DFT results

formula & space group & system & functional & remark & result \\
\hline
c-boron nitride & - & complex of the N vacancy and Si incorporated on the B sublattice, charge 0, spin 1, about C3v symmetry, nucleus: N with 4 B at 1.54 to 1.57 Å, 2.8 Å from the atom with the most spin, mean of 6 alike & r²SCAN on HSE06 geometries & in a test radical the isotropic part was over 25% off the all-electron value & ¹⁴N isotropic hyperfine coupling constant 6.64 MHz; nitrogen-14 anisotropic hyperfine parameter (A∥ − a)/2 1.25 MHz \\
beta-silicon nitride & - & Os incorporated on the Si sublattice, charge +1, spin 1/2, about Cs symmetry, nucleus: N with 2 Si at 1.75 Å and 1 Os at 1.96 Å, 1.96 Å from the atom with the most spin & HSE06 & - & ¹⁴N isotropic hyperfine coupling constant -4.55 MHz; nitrogen-14 anisotropic hyperfine parameter (A∥ − a)/2 1.36 MHz; CQ(¹⁴N) -2.95 MHz; quadrupolar asymmetry parameter ηQ 0.58; spin density integrated over the atom's Voronoi cell 0.026 electrons; local s-channel spin population (PAW-sphere projection) -0.002 electrons \\
anatase titania & - & complex of Y incorporated on the Ti sublattice and N incorporated on the O sublattice, charge -1, spin 1/2, about C2v symmetry, nucleus: N with 2 Ti at 1.97 Å and 1 Y at 2.34 Å, part of the defect and with the most spin & DD-PBE0 on HSE06 geometries & this charge is never the stable one & ¹⁴N isotropic hyperfine coupling constant 16.6 MHz; nitrogen-14 anisotropic hyperfine parameter (A∥ − a)/2 35.8 MHz; CQ(¹⁴N) 5.69 MHz; spin density integrated over the atom's Voronoi cell 0.841 electrons \\
AlN (aluminum nitride) & - & complex of Ga incorporated on the Al sublattice and B incorporated on the Al sublattice, charge +1, spin 1/2, about C1 symmetry, nucleus: N with 4 Al at 1.87 to 1.90 Å, 2.9 Å from the atom with the most spin, the higher in isotropic coupling's size of 2 such & DD-PBE0 on HSE06 geometries & - & ¹⁴N isotropic hyperfine coupling constant 3.58 MHz; nitrogen-14 anisotropic hyperfine parameter (A∥ − a)/2 2.24 MHz; CQ(¹⁴N) 0.10 MHz; spin density integrated over the atom's Voronoi cell 0.038 electrons \\
GaN (gallium(III) nitride) & - & complex of Li incorporated on the Ga sublattice and Fe incorporated on the Ga sublattice, charge -2, spin 5/2, about Cs symmetry, nucleus: N with 3 Ga at 1.93 to 1.94 Å and 1 Fe at 2.02 Å, 2.02 Å from the atom with the most spin & r²SCAN on HSE06 geometries & in a test radical the isotropic part was over 25% off the all-electron value & ¹⁴N isotropic hyperfine coupling constant 7.37 MHz; nitrogen-14 anisotropic hyperfine parameter (A∥ − a)/2 1.06 MHz \\
Si₂N₂O (disilicon dinitride oxide) & Cmc2₁ & Co incorporated on the Si sublattice, charge 0, spin 5/2, about C1 symmetry, nucleus: N with 2 Si at 1.70 to 1.71 Å and 1 Co at 1.83 Å, 1.83 Å from the atom with the most spin & r²SCAN on HSE06 geometries & in a test radical the isotropic part was over 25% off the all-electron value & ¹⁴N isotropic hyperfine coupling constant 10.5 MHz; nitrogen-14 anisotropic hyperfine parameter (A∥ − a)/2 -1.90 MHz \\
monoclinic zirconium dioxide & - & complex of Nb incorporated on the Zr sublattice and N incorporated on the O sublattice, charge -1, spin 1/2, on the O site with 4 Zr at a mean 2.21 Å, about C1 symmetry, nucleus: N with 1 Nb at 2.04 Å and 3 Zr at 2.14 to 2.21 Å, part of the defect, 2.04 Å from the atom with the most spin & r²SCAN on HSE06 geometries & in a test radical the isotropic part was over 25% off the all-electron value & ¹⁴N isotropic hyperfine coupling constant -1.81 MHz; nitrogen-14 anisotropic hyperfine parameter (A∥ − a)/2 0.59 MHz \\
cubic yttria & - & complex of N incorporated on the O sublattice and Ca incorporated on the Y sublattice, charge +1, spin 1/2, on the Y site with 6 O at a mean 2.28 Å, about C1 symmetry, nucleus: N with 1 O at 1.39 Å, 1 Ca at 2.36 Å and 2 Y at 2.45 to 2.61 Å, part of the defect and with the most spin & DD-PBE0 on HSE06 geometries & - & ¹⁴N isotropic hyperfine coupling constant 23.9 MHz; nitrogen-14 anisotropic hyperfine parameter (A∥ − a)/2 35.2 MHz; CQ(¹⁴N) -7.60 MHz; spin density integrated over the atom's Voronoi cell 0.718 electrons \\
bixbyite indium(III) oxide & - & complex of Zn incorporated on the In sublattice and N incorporated on the O sublattice, charge +1, spin 1/2, on the In site with 6 O at a mean 2.19 Å, about C1 symmetry, nucleus: N with 1 O at 1.37 Å and 2 In at 2.27 to 2.29 Å, part of the defect and with the most spin & PBEsol on HSE06 geometries & - & ¹⁴N isotropic hyperfine coupling constant 20.3 MHz; nitrogen-14 anisotropic hyperfine parameter (A∥ − a)/2 30.2 MHz; CQ(¹⁴N) -5.12 MHz; spin density integrated over the atom's Voronoi cell 0.598 electrons \\
HfSiO₄ (hafnium orthosilicate) & I4₁/amd & complex of N incorporated on the O sublattice and N incorporated on the O sublattice, charge -1, spin 1/2, about C1 symmetry, nucleus: N with 1 Si at 1.70 Å and 2 Hf at 2.14 to 2.24 Å, part of the defect and with the most spin & PBEsol on HSE06 geometries & this charge is never the stable one & ¹⁴N isotropic hyperfine coupling constant 14.7 MHz; nitrogen-14 anisotropic hyperfine parameter (A∥ − a)/2 27.8 MHz; CQ(¹⁴N) 4.34 MHz; spin density integrated over the atom's Voronoi cell 0.614 electrons \\
hexagonal lanthana & - & complex of N incorporated on the O sublattice and Hf incorporated on the La sublattice, charge +1, spin 1/2, on the O site with 6 La at a mean 2.73 Å, about C1 symmetry, nucleus: N with 1 Hf at 2.32 Å, 1 O at 2.63 Å and 5 La at 2.65 to 3.28 Å, part of the defect and with the most spin & PBEsol on HSE06 geometries & this charge is never the stable one & ¹⁴N isotropic hyperfine coupling constant 16.0 MHz; nitrogen-14 anisotropic hyperfine parameter (A∥ − a)/2 31.9 MHz; CQ(¹⁴N) 5.10 MHz; spin density integrated over the atom's Voronoi cell 0.773 electrons \\
β-silicon carbide & - & complex of the Si vacancy and N incorporated on the C sublattice, 3C polytype, charge -1, spin 1, about C3v symmetry, nucleus: N with 3 Si at 1.77 Å, part of the defect, 3.43 Å from the atom with the most spin & HSE06 & - & ¹⁴N isotropic hyperfine coupling constant -1.60 MHz; nitrogen-14 anisotropic hyperfine parameter (A∥ − a)/2 -0.03 MHz; CQ(¹⁴N) -2.86 MHz; quadrupolar asymmetry parameter ηQ 0.00; spin density integrated over the atom's Voronoi cell 0.002 electrons; local s-channel spin population (PAW-sphere projection) -0.001 electrons \\
monoclinic hafnia & P2₁/c & complex of interstitial N and Nb incorporated on the Hf sublattice, charge +1, spin 1/2, about C1 symmetry, nucleus: N with 1 O at 1.33 Å, 1 Nb at 2.09 Å and 2 Hf at 2.21 to 2.46 Å, part of the defect and with the most spin & DD-PBE0 on HSE06 geometries & this charge is never the stable one & ¹⁴N isotropic hyperfine coupling constant 16.5 MHz; nitrogen-14 anisotropic hyperfine parameter (A∥ − a)/2 29.2 MHz; spin density integrated over the atom's Voronoi cell 0.547 electrons \\
zircon (ZrSiO₄) & - & complex of N incorporated on the O sublattice and F incorporated on the O sublattice, charge -1, spin 1/2, about Cs symmetry, nucleus: N with 1 Si at 1.63 Å and 2 Zr at 2.06 to 2.15 Å, part of the defect, 4.63 Å from the atom with the most spin & r²SCAN on HSE06 geometries & this charge is never the stable one; in a test radical the isotropic part was over 25% off the all-electron value & ¹⁴N isotropic hyperfine coupling constant -0.05 MHz; nitrogen-14 anisotropic hyperfine parameter (A∥ − a)/2 0.04 MHz \\
MgO & Fm-3m & Al on Mg's site next to N on O's site, charge +1, spin 1/2, about C2v symmetry, nucleus: N with 1 Al at 1.98 Å and 5 Mg at 2.15 to 2.24 Å, part of the defect and with the most spin & DD-PBE0 on HSE06 geometries & - & ¹⁴N isotropic hyperfine coupling constant 14.6 MHz; nitrogen-14 anisotropic hyperfine parameter (A∥ − a)/2 36.5 MHz; CQ(¹⁴N) 6.64 MHz; spin density integrated over the atom's Voronoi cell 0.799 electrons \\